Computed values

According to r²SCAN with HSE06's shift, non-crystalline 55Al<sub>2</sub>O<sub>3</sub>·37.2SiO<sub>2</sub>·7.8HfO<sub>2</sub> (remark: a learned potential made the glass) has a calculated optical band gap (Tauc) of 5.98 eV and a refractive index at 633 nm of 1.647.
At the r²SCAN with HSE06's shift level, amorphous Hf81Y19 oxide (remark: a learned potential made the glass) shows a calculated optical band gap (Tauc) of 5.48 eV and a refractive index at 633 nm of 2.068.
At the r²SCAN with HSE06's shift level, non-crystalline Ge<sub>32</sub>Se<sub>47</sub>S<sub>21</sub> (remark: a learned potential made the glass; this method failed a lab check: Tauc gap, between like materials) shows a calculated optical band gap (Tauc) of 1.47 eV.
At the r²SCAN with HSE06's shift level, non-crystalline 45.2La<sub>2</sub>O<sub>3</sub>·28.7Nb<sub>2</sub>O<sub>5</sub>·26.1HfO<sub>2</sub> (remark: a learned potential made the glass) shows a calculated optical band gap (Tauc) of 4.64 eV and a refractive index at 633 nm of 2.082.
According to r²SCAN with HSE06's shift, non-crystalline Si<sub>0.67</sub>Ca<sub>0.33</sub>O<sub>0.96</sub>N<sub>0.473</sub> (remark: a learned potential made the glass) has a calculated optical band gap (Tauc) of 5.17 eV and a refractive index at 633 nm of 1.749.
At the r²SCAN with HSE06's shift level, non-crystalline 75TiO<sub>2</sub>·13.1Ta<sub>2</sub>O<sub>5</sub>·11.9Nb<sub>2</sub>O<sub>5</sub> (remark: a learned potential made the glass) shows a calculated optical band gap (Tauc) of 4.09 eV and a refractive index at 633 nm of 2.335.
At the r²SCAN with HSE06's shift level, amorphous Hf57Al43 oxide (remark: a learned potential made the glass) shows a calculated optical band gap (Tauc) of 5.74 eV and a refractive index at 633 nm of 1.951.
According to r²SCAN with HSE06's shift, non-crystalline 33.8B<sub>2</sub>O<sub>3</sub>·46.2CaO·20Al<sub>2</sub>O<sub>3</sub> (remark: a learned potential made the glass) has a calculated optical band gap (Tauc) of 6.56 eV and a refractive index at 633 nm of 1.625.
At the r²SCAN with HSE06's shift level, amorphous Y54Hf34Ti12 oxide (remark: a learned potential made the glass) shows a calculated optical band gap (Tauc) of 4.51 eV and a refractive index at 633 nm of 2.053.
According to r²SCAN with HSE06's shift, amorphous Hf72Si18Lu10 oxynitride with 11% N (remark: a learned potential made the glass) has a calculated optical band gap (Tauc) of 4.49 eV and a refractive index at 633 nm of 2.067.
According to r²SCAN with HSE06's shift, amorphous Hf78W22 oxide (remark: a learned potential made the glass) has a calculated optical band gap (Tauc) of 4.35 eV and a refractive index at 633 nm of 2.022.
At the r²SCAN with HSE06's shift level, non-crystalline YO<sub>1.348</sub>N<sub>0.101</sub> (remark: a learned potential made the glass) shows a calculated optical band gap (Tauc) of 3.54 eV and a refractive index at 633 nm of 2.038.
At the r²SCAN with HSE06's shift level, non-crystalline Hf<sub>0.75</sub>Zr<sub>0.19</sub>Al<sub>0.06</sub>O<sub>0.788</sub>N<sub>0.788</sub> (remark: a learned potential made the glass) shows a calculated optical band gap (Tauc) of 3.12 eV and a refractive index at 633 nm of 2.494.
At the r²SCAN with HSE06's shift level, non-crystalline 58.5SiO<sub>2</sub>·17Al<sub>2</sub>O<sub>3</sub>·24.6ZrO<sub>2</sub> (remark: a learned potential made the glass) shows a calculated optical band gap (Tauc) of 5.75 eV and a refractive index at 633 nm of 1.693.
At the r²SCAN with HSE06's shift level, non-crystalline Hf<sub>0.5</sub>La<sub>0.5</sub>O<sub>0.7</sub>N<sub>0.7</sub> (remark: a learned potential made the glass) shows a calculated optical band gap (Tauc) of 3.17 eV and a refractive index at 633 nm of 2.416.
According to r²SCAN with HSE06's shift, non-crystalline 59.8TiO<sub>2</sub>·22Al<sub>2</sub>O<sub>3</sub>·18.3GeO<sub>2</sub> (remark: a learned potential made the glass) has a calculated optical band gap (Tauc) of 4.16 eV and a refractive index at 633 nm of 2.058.